{"formula": "InMoO3", "sg": "Pnma", "xc": "r2SCAN+U", "ρ [g/cm^3]": 7.17, "decomposition energy (negative if stable) [meV per atom]": 71}
{"formula": "V8WGe", "sg": "C2/m", "xc": "r2SCAN meta-GGA", "E_f [eV atom⁻¹]": -0.13}
{"formula": "ilmenite-type NiMnO3", "case": "start: HSE06", "xc": "DFT (HSE06)", "Eg (HSE06 starting point for G₀W₀) [eV]": 3.26}
{"formula": "CaBi2SiO6", "sg": "Pnma", "xc": "r2SCAN meta-GGA", "total magnetic moment per atom [μB/atom]": 0.00}
{"formula": "MoPt3P5", "sg": "Pca21", "xc": "PET-MAD, harmonic, on a structure that the potential relaxed and DFT didn't", "minimum optical mode frequency at Γ from a machine-learning force field (MLFF, imaginary modes negative) [cm⁻¹]": 26, "ω_max(Γ) (MLIP, no LO-TO splitting) [cm⁻¹]": 483, "minimum phonon frequency over cell-doubling q-points with a machine-learned interatomic potential (negative values denote imaginary frequencies) [cm⁻¹]": 13, "imaginary soft-mode frequency from an ML potential (most negative value, 0 if none) [cm⁻¹]": 0, "highest phonon wavenumber calculated with a machine-learning force field [cm⁻¹]": 483, "average phonon frequency from a machine-learning interatomic potential [cm⁻¹]": 250}
{"formula": "PtMoTe4", "sg": "P21/m", "xc": "r2SCAN+rVV10", "remark": "the magnetic order is undecided", "total magnetic moment per atom [μB/atom]": 0.00}
{"formula": "NbFe6Al5", "sg": "P2/m", "xc": "r2SCAN meta-GGA", "K0 [GPa]": 126}
{"formula": "Fe3Pd4Al8", "sg": "Pm-3m", "xc": "r2SCAN meta-GGA", "E_f [eV atom⁻¹]": -0.58}
{"formula": "BiNbReO6", "sg": "R3", "case": "(11-23) face", "xc": "r2SCAN meta-GGA", "surface energy [J m-2]": 0.72}
{"formula": "CrSi (chromium monosilicide)", "sg": "I41md", "expt.": "CrSi (P213): formation enthalpy -15 kcal/mol (298 K)", "xc": "r2SCAN meta-GGA", "E_f [eV atom⁻¹]": 0.07}
{"formula": "Mg11Ni2Mn7Ge10O40", "sg": "R-3m", "xc": "r2SCAN+U", "mean atomic volume [Å3/atom]": 10.4}
{"formula": "CuNi2CrO6", "sg": "P21/m", "xc": "r2SCAN+U", "energy by which FM order is favored over the best competing order [meV per magnetic atom]": -36.7}
{"formula": "Mn3Ga", "sg": "Pm-3m", "expt.": "Mn3Ga (D022, I4/mmm): saturation moment per atom 0.26 μB", "xc": "r2SCAN meta-GGA", "remark": "the magnetic order is undecided", "total magnetic moment per atom [μB/atom]": 0.00}
{"formula": "Sr5VSb4", "sg": "R3", "xc": "r2SCAN meta-GGA", "remark": "the magnetic order is undecided", "site magnetic moment (max.) [μ_B]": 2.49, "saturation magnetic polarisation Js [T]": 0.00}
{"formula": "As2Se3 (arsenic triselenide)", "sg": "Pbcn", "xc": "diffusion Monte Carlo on cohesion (with LDA's fixed nodes, against r2SCAN)", "DMC correction to the cohesive energy [eV atom⁻¹]": -0.03}
{"formula": "CaZn2F6", "sg": "P-31m", "xc": "r2SCAN meta-GGA", "mean atomic volume [Å3/atom]": 12.9}
{"formula": "CrFe7Be15Si", "sg": "R3m", "xc": "r2SCAN meta-GGA", "site magnetic moment (max.) [μ_B]": 2.55, "saturation magnetic polarisation Js [T]": 0.91, "abs((N_↑ − N_↓)/(N_↑ + N_↓)) at EF [%]": 47, "energy by which FM order is favored over the best competing order [meV per magnetic atom]": 26}
{"formula": "CuGaGeP3", "sg": "P2", "xc": "r2SCAN+rVV10", "mean atomic volume [Å3/atom]": 18.9}
{"formula": "W2ReSi", "sg": "P42/mmc", "xc": "r2SCAN meta-GGA", "E_f [eV atom⁻¹]": 0.01}
{"formula": "Ca2Fe6O11", "sg": "R-3m", "xc": "HSE06 hybrid DFT", "total magnetic moment per atom [μB/atom]": 0.00}
{"formula": "Li6Ni3Fe5CrO15", "sg": "P-1", "xc": "r2SCAN+U", "total magnetic moment per atom [μB/atom]": 1.07}
{"formula": "Fe2AlGe", "sg": "Fm-3m", "xc": "r2SCAN meta-GGA", "ρ [g/cm^3]": 7.46, "decomposition energy (negative if stable) [meV per atom]": 211, "total DOS at the Fermi energy [per eV per atom]": 0.55}
{"formula": "ScVCoB6", "sg": "Pbam", "xc": "r2SCAN meta-GGA", "ρ [g/cm^3]": 4.91, "decomposition energy (negative if stable) [meV per atom]": -4, "cohesion energy [eV atom⁻¹]": 6.32, "total DOS at the Fermi energy [per eV per atom]": 0.41}
{"formula": "Mg3TiPd2", "sg": "Fd-3m", "xc": "r2SCAN meta-GGA", "total magnetic moment per atom [μB/atom]": 0.00}
{"formula": "Tl2TeO6", "sg": "P212121", "xc": "r2SCAN+rVV10", "E_f [eV atom⁻¹]": -1.01}
{"formula": "KBaAs", "sg": "F-43m", "xc": "HSE06 hybrid DFT", "computed Eg^dir [eV]": 1.96}
{"formula": "MnFe2O4 (manganese ferrite)", "sg": "R-3m", "xc": "derived from the RPA on the spins' coupling (on r2SCAN+U's orbitals)", "RPA energy of the ferromagnetic state relative to the most stable antiparallel order [meV per magnetic atom]": 315}
{"formula": "FeCoPt2", "sg": "P4/mmm", "xc": "r2SCAN with spin-orbit coupling in second variation", "r2SCAN orbital moment on the atom with the largest magnetic moment [μ_B]": 0.059}
{"formula": "Er2Fe14Co3", "sg": "R-3m", "xc": "r2SCAN meta-GGA", "mean atomic volume [Å3/atom]": 13.4}
{"formula": "Ti3OsIr", "sg": "P4mm", "xc": "r2SCAN meta-GGA", "E_f [eV atom⁻¹]": -0.78}
{"formula": "Ni2P2O6·10H2O", "sg": "Cm", "xc": "r2SCAN+rVV10", "mean atomic volume [Å3/atom]": 7.8}
{"formula": "Ti4Fe3Cu", "sg": "Im-3m", "case": "no spin", "xc": "r2SCAN meta-GGA", "K0 [GPa]": 191}